{"compound": "tetragonal ordered Sn0.25Si0.75O2", "space_group": "#81", "method": "PBEsol", "remark": "doubtful", "reciprocal of the direction-averaged inverse hole effective mass [m0]": 4.618}